DFT results

An O atom (bonded to 1 Ga and 3 Zn; 3.60 Å from the defect) at an O vacancy (charge 0; the missing O was bonded to 2 Ga and 1 Zn; nearest metals Zn at 1.5 Å, Ga at 1.9 Å, Ga at 2.4 Å, Zn at 3.2 Å and Zn at 3.4 Å) in non-crystalline Ga-Zn oxide of metal composition Ga:Zn = 1:2 was studied in HSE06 on r²SCAN geometries (remark: such values missed their lab check; a learned potential made the glass), where its C_Q(¹⁷O) equals 3.53 MHz.
An O atom (bonded to 1 In and 2 Zn; 2.67 Å from the defect) at interstitial H (charge -1; as H on metal; nearest metals Zn at 1.6 Å, In at 2.0 Å, In at 2.7 Å, Zn at 2.7 Å and Zn at 2.8 Å) in amorphous In-Zn oxide (In:Zn = 1:1) was studied in HSE06 on r²SCAN geometries (remark: such values missed their lab check; a learned potential made the glass; usually not the lowest form at this charge; includes a lasting rearrangement of the glass), where its C_Q(¹⁷O) equals 5.61 MHz.
Within HSE06 on r²SCAN geometries, an O atom (bonded to 2 Ga and 1 Zn; 3.91 Å from the defect) at an O vacancy (charge 0; the missing O was bonded to 2 In, 1 Ga and 1 Zn; nearest metals Zn at 1.6 Å, Ga at 1.7 Å, In at 2.4 Å, In at 2.6 Å and In at 3.5 Å) in amorphous In-Ga-Zn-O (In:Ga:Zn = 2:3:1) (remark: such values missed their lab check; a learned potential made the glass) is found to have a C_Q(¹⁷O) of 4.36 MHz.
An O atom (neighbours Ga at 1.86 Å (which has 4 O), Ga at 1.87 Å (3 O), In at 2.27 Å (6 O); 2.2 Å from the defect) at an O vacancy (charge 0; the missing O was bonded to 1 In and 2 Ga; nearest metals Ga at 1.2 Å, In at 2.2 Å, Ga at 2.6 Å, Ga at 2.8 Å and Ga at 3.5 Å) in non-crystalline In-Ga oxide of metal composition In:Ga = 1:2 was studied in HSE06 on r²SCAN geometries (remark: such values missed their lab check; a learned potential made the glass), where its C_Q(¹⁷O) equals 6.14 MHz and its electric-field-gradient (EFG) asymmetry η equals 0.35.
An O atom (bonded to 3 In; 3.87 Å from the defect) at an O vacancy (charge +2; the missing O was bonded to 1 In and 2 Ga; nearest metals Ga at 2.6 Å, In at 2.7 Å, In at 2.9 Å, Ga at 2.9 Å and Ga at 3.5 Å) in non-crystalline In-Ga oxide of metal composition In:Ga = 2:1 was studied in r2SCAN (remark: such values missed their lab check; a learned potential made the glass; includes a lasting rearrangement of the glass), where its C_Q(¹⁷O) equals 4.33 MHz and its electric-field-gradient (EFG) asymmetry η equals 0.62.
Within r2SCAN, an O atom (bonded to 3 In and 1 Zn; 3.68 Å from the defect) at an O vacancy holding one H (charge +1; as H on metal; the missing O was bonded to 4 In; nearest metals In at 2.1 Å, In at 2.2 Å, In at 2.4 Å, In at 2.8 Å and Zn at 3.7 Å) in amorphous In-Zn oxide (In:Zn = 2:1) (remark: such values missed their lab check; a learned potential made the glass; the structure isn't a minimum in HSE06) is found to have a C_Q(¹⁷O) of 1.16 MHz and an electric-field-gradient (EFG) asymmetry η of 0.37.
Within r2SCAN, an O atom (bonded to 3 In and 1 Ga; to 2 In, 1 Ga and 1 Zn without the defect; 3.10 Å from the defect) at an O vacancy with one H 4.2 Å away (charge -1; as H on metal; the missing O was bonded to 1 In and 3 Zn; the metals nearest to the vacant site are Ga at 1.5 Å, In at 1.8 Å, Zn at 2.5 Å, Zn at 2.6 Å and Zn at 3.3 Å) in amorphous In-Ga-Zn-O (In:Ga:Zn = 1:1:4) (remark: such values missed their lab check; a learned potential made the glass; metals trap two of the electrons, and in HSE06 such forms are almost never as stable as charge +1) is found to have a C_Q(¹⁷O) of -3.78 MHz and an electric-field-gradient (EFG) asymmetry η of 0.87.
Within r2SCAN, an O atom (bonded to 2 Ga and 1 Zn; to 1 In, 2 Ga and 1 Zn without the defect; 3.63 Å from the defect) at an O vacancy (charge +2; the missing O was bonded to 2 Ga and 1 Zn; nearest metals Ga at 1.6 Å, Ga at 2.4 Å, Zn at 2.7 Å, Ga at 3.0 Å and Ga at 3.5 Å) in amorphous In-Ga-Zn-O (In:Ga:Zn = 1:4:1) (remark: such values missed their lab check; a learned potential made the glass; includes a lasting rearrangement of the glass) is found to have a C_Q(¹⁷O) of 4.97 MHz and an electric-field-gradient (EFG) asymmetry η of 0.70.
An O atom (bonded to 1 In and 3 Zn; 3.33 Å from the defect) at an O vacancy holding one H (charge +1; as H on metal; the missing O was bonded to 2 In and 1 Zn; nearest metals Zn at 1.8 Å, In at 2.0 Å, In at 2.3 Å, In at 3.2 Å and Zn at 3.5 Å) in amorphous In-Zn oxide (In:Zn = 1:2) was studied in LAK on r²SCAN geometries (remark: such values missed their lab check; a learned potential made the glass), where its C_Q(¹⁷O) equals -3.56 MHz.
An O atom (bonded to 3 Ga; 2.49 Å from the defect) at interstitial H (charge -1; as H on metal; nearest metals Ga at 1.7 Å, In at 1.9 Å, Ga at 2.9 Å, Ga at 3.0 Å and In at 3.5 Å) in amorphous In-Ga oxide (In:Ga = 1:1) was studied in LAK on r²SCAN geometries (remark: such values missed their lab check; a learned potential made the glass; usually not the lowest form at this charge), where its C_Q(¹⁷O) equals 4.45 MHz.
An O atom (bonded to 3 In, 1 Ga and 1 Zn; to 3 In and 1 Ga without the defect; 2.65 Å from the defect) at an O vacancy holding two H (charge 0; as two H on metals; the missing O was bonded to 3 In and 1 Zn; nearest metals In at 2.2 Å, Zn at 2.2 Å, In at 2.3 Å, In at 2.5 Å and Ga at 3.2 Å) in amorphous In-Ga-Zn oxide (In:Ga:Zn = 4:1:1) was studied in HSE06 on r²SCAN geometries (remark: such values missed their lab check; a learned potential made the glass), where its C_Q(¹⁷O) equals -2.07 MHz.
Within r2SCAN, an O atom (bonded to 4 In at 2.11 to 2.32 Å) in amorphous In2O3 (defect-free, quenched sample 5) (remark: such values missed their lab check; a learned potential made the glass) is found to have a C_Q(¹⁷O) of 3.08 MHz and an electric-field-gradient (EFG) asymmetry η of 0.48.
Within LAK on r²SCAN geometries, an O atom (bonded to 2 Ga and 2 Zn; to 2 Ga and 1 Zn without the defect; 2.64 Å from the defect) at interstitial H (charge -1; as H on metal; nearest metals Ga at 1.6 Å, Ga at 2.5 Å, Zn at 2.6 Å, Ga at 2.9 Å and Ga at 3.1 Å) in non-crystalline Ga-Zn oxide of metal composition Ga:Zn = 2:1 (remark: such values missed their lab check; a learned potential made the glass; usually not the lowest form at this charge) is found to have a C_Q(¹⁷O) of 3.32 MHz.
Within HSE06 on r²SCAN geometries, an O atom (bonded to 3 Ga; to 2 Ga without the defect; 2.58 Å from the defect) at an O vacancy holding two H (charge 0; as two H on metals; the missing O was bonded to 3 Ga; nearest metals Ga at 1.7 Å, Ga at 1.9 Å, Ga at 2.0 Å, Ga at 3.2 Å and Zn at 3.2 Å) in non-crystalline Ga-Zn oxide of metal composition Ga:Zn = 5:1 (remark: such values missed their lab check; a learned potential made the glass; includes a lasting rearrangement of the glass) is found to have a C_Q(¹⁷O) of 5.07 MHz.
Within HSE06 on r²SCAN geometries, an O atom (bonded to 4 In at 2.15 to 2.26 Å) in amorphous In-Ga-Zn-O (In:Ga:Zn = 3:1:1) (defect-free, quenched sample 7) (remark: such values missed their lab check; a learned potential made the glass) is found to have a C_Q(¹⁷O) of -1.83 MHz.
An O atom (bonded to 2 Ga and 2 Zn; 3.34 Å from the defect) at an O vacancy with one H 3.8 Å away (charge -1; as H on metal; the missing O was bonded to 3 Ga; the metals nearest to the vacant site are Ga at 1.4 Å, In at 2.1 Å, Zn at 2.4 Å, Ga at 3.3 Å and Ga at 3.4 Å) in amorphous In-Ga-Zn-O (In:Ga:Zn = 1:3:2) was studied in HSE06 on r²SCAN geometries (remark: such values missed their lab check; a learned potential made the glass; metals trap two of the electrons, and in HSE06 such forms are almost never as stable as charge +1), where its C_Q(¹⁷O) equals 3.42 MHz.